DFT results

formula	space group	system	theory	remark	result
PtSe4Ti	P-3m1	-	HSE06+D3(BJ)	-	volume 20 A^3/atom
AcHgIO6	P312	+3% (10-10) biaxial strain	r2SCAN	-	strain energy 9.844 meV atom⁻¹; mean in-plane stress (negative in compression) 3.296 GPa
MoRu9Ti2	P-3m1	-	PBEsol	-	bulk modulus 290 GPa
AlGa4N3O3	Pmm2	-	LDA	-	excess enthalpy over a mechanical mixture of Pmm2 Al5N3O3 and Pmm2 Ga5N3O3 40.74 meV atom⁻¹
Hg5MnSe2Te4	P3m1	-	PBEsol	not the ground state	volume 32 A^3/atom
Au2SnSrZn	I-4m2	-	HSE06	-	calculated E_g 0.0 eV
cubic double perovskite AlO6Sr2Ta	-	uniaxial strain ∥ [001]: +1.2%	ωB97X	-	calculated E_g 10.4 eV
CdMgSSe	Pmm2	-	r2SCAN	-	volume 26 A^3/atom
RbKAuAs	Ama2	-	r2SCAN+D4	-	volume 31 A^3/atom
AuInNiSn	P3m1	-	SCAN	-	E_f -0.3 eV atom⁻¹
BrCl2Y	P1	-	HSE06+D3	-	crystallographic density D_x 2.993 g/cc; mean distance to the closest neighbouring atom 2.676 Å; cell parameter a 6.751 Å; b-axis lattice constant 6.927 Å; c-axis length 6.950 Å; average of the 6 shortest interatomic distances from the Y site 2.691 Å
AgPd2Pt2Sr	Imm2	-	PBEsol	-	D(E) averaged from about 0.4 eV below to about 0.4 eV above E_F 0.592 states/eV per atom; Voigt–Reuss–Hill shear modulus 52.65 GPa; Hill-averaged Young's modulus 140.4 GPa; maximum zone-centre vibrational frequency of the computational cell 257.3 1/cm; excess enthalpy over a mechanical mixture of F-43m SrPd4Ag and F-43m SrPt4Ag -3.858 meV atom⁻¹; Poisson's ratio from the Hill-averaged bulk and shear moduli 0.333
P3PdSi2	Imm2	-	r2SCAN	-	E_f -0.3 eV atom⁻¹
AuMgPtSc	F-43m	-	optPBE-vdW	-	volume 18 A^3/atom
C3Cd3Se	P-6m2	using the Ca3SeC3 cell parameters	r2SCAN	-	calculated E_g 0.0 eV
GePd3Si2	P4/mmm	-	HSE06	-	calculated E_g 0.0 eV